Compound; Space group; Case; Method; Remark; Result; observed
CrMoNb6; I4/mmm; substitutional Cu on the Cr site, 1 in 4; HSE03; -; mean density of states in a window of roughly ±0.4 eV centred on EF 0.879 states/eV per atom; -
Ru6MgAs4; P-6m2; -; MGGAC; -; mean density of states in a window of roughly ±0.4 eV centred on EF 0.567 states/eV per atom; -
Nb3TiC2N2; R3m; neutral Ti vacancy, 32-atom cell; DFT-r2SCAN; -; mean density of states in a window of roughly ±0.4 eV centred on EF 0.316 states/eV per atom; -
rock-salt InP; Fm-3m; -; DFT-r2SCAN; -; mean density of states in a window of roughly ±0.4 eV centred on EF 0.425 states/eV per atom; -
Ni2Cu3Al3; P-62m; neutral C interstitial, 24-atom cell; DFT-HSE06; -; mean density of states in a window of roughly ±0.4 eV centred on EF 0.264 states/eV per atom; -
NiCu3ScLa; P3m1; -; vdW-DF-cx; -; mean density of states in a window of roughly ±0.4 eV centred on EF 0.689 states/eV per atom; -
YTe2; P4/nmm; neutral Te-on-Y antisite, 24-atom cell; DFT-HSE06; doubtful: the cell's symmetry or starting geometry may have kept it from a lower structure; mean density of states in a window of roughly ±0.4 eV centred on EF 0.288 states/eV per atom; -
Mn3Ge; P63/mmc; -; DFT (LDA); -; "mean density of states in a window of roughly ±0.4 eV centred on EF 1.290 states/eV per atom; spin polarization near EF 40.90 %; largest local magnetic moment (spin contribution) 1.254 μB"; ordered moment 2 μB (hexagonal, for Mn, neutron diffraction)